| formula | symmetry | case | method | remark | result |
|---|---|---|---|---|---|
| wurtzite aluminum nitride | - | Au_Al center, spin magnetic moments of 3 and 2 μB in charge states +1 and 0, respectively | DD-r²SCAN | such values missed their lab check | emission bandwidth at 0 K for electron capture by a center of charge +1 0.40 eV; free-to-bound emission linewidth at 0 K (hole capture in charge state 0) 0.42 eV |
| bilayer of α-In2Se3-type Al2Se3 (fourfold side down) in AbBcA BaAcB stacking | - | stacking order: bottom → top, anions: uppercase | HSE06-D3(BJ) on r²SCAN+rVV10 geometries | not checked against measurements | ΔV (top vacuum − bottom vacuum) -3890.4 mV |
| Mo2C | Pbcn | dissolved Os, rich limits set by the pure elements or spontaneous vacancies, ignoring other compounds | r2SCAN meta-GGA | not checked against measurements | Mo-rich equilibrium activation enthalpy of interstitial diffusion, with its most stable site as the zero of energy 5.60 eV; C-rich equilibrium activation enthalpy of interstitial diffusion, with its most stable site as the zero of energy 5.85 eV |
| amorphous InZnO_x (In/Zn = 1/5) | - | In atom (with a share of the trapped electrons; neighbours O at 2.08, 2.16 and 2.24 Å; nearest metal Zn at 2.68 Å; 1.25 Å from the defect) at an O vacancy (charge 0; the missing O was bonded to 2 In and 2 Zn; nearest metals In at 1.2 Å, Zn at 2.0 Å, In at 2.5 Å, Zn at 2.7 Å and Zn at 3.6 Å) | r2SCAN meta-GGA | such values missed their lab check, which had only other elements; a learned potential made the glass | ¹¹⁵In quadrupolar coupling constant C_Q 262 MHz; asymmetry parameter η of the electric field gradient tensor 0.84 |
| the gas-phase reaction Mo(N(CH3)2)4 + cyclo[OSiH2OSiH2] → Mo(OSiH2OSiH2N(CH3)2)(N(CH3)2)3 | - | second reactant: a molecular model of a siloxane ring of two Si; surface modeled: silica | ωB97X-D3(BJ) | - | r(Mo···N) in the product (cleaved bond) 4.34 Å; MBO(Mo···N) for the cleaved bond in the product 0.00; Mo–O internuclear separation for the product's new bond 1.93 Å; Mo–O Mayer bond order in the product (new bond) 0.72; Si–N internuclear separation for the product's new bond 1.70 Å; Si–N Mayer bond order in the product (new bond) 1.18 |
| bare β-Ga2O3(010) | - | Si atom (in H8NSi3; bonded to 2 H and N, and to O of the surface) of reacted trisilylamine (split into H8NSi3 (on Ga and O) and H (on Ga)), coverage 0.73 per nm² | PBEsol ΔSCF on r²SCAN+rVV10 geometries | not checked against measurements; the surface is metastable, as it has a lower form; other products may be lower | Si 2p3/2 photoelectron binding-energy shift ΔEb, taking Si bonded to 3 H and N in gaseous SiH3(NSi2H6) as zero 0.65 eV |
| gaseous WF2(OH) | - | name: difluoro(hydroxo)tungsten | binary-encounter-Bethe (BEB) theory on Hartree-Fock orbitals with an ωB97M-V threshold | not checked against measurements; a ground state's spin is unsure | electron-impact total ionization cross section (TICS) at 10 eV 0.0924 Å²; electron-impact total ionization cross section (TICS) at 12 eV 0.342 Å²; electron-impact total ionization cross section (TICS) at 15 eV 0.798 Å²; electron-impact total ionization cross section (TICS) at 20 eV 2.00 Å² |
| reaction MoCp(CO)(NO)* → MoCp(NO)* + CO* on Mo(321) | - | - | rev-vdW-DF2 | - | breaking Mo-C bond distance at the TS 3.25 Å; magnitude of the imaginary vibrational wavenumber at the saddle point, slab kept rigid 111 cm-1; net atomic Bader charges summed over the adsorbate in the transition state -2.21 e; ZPE correction to Ea,fwd -0.02 eV |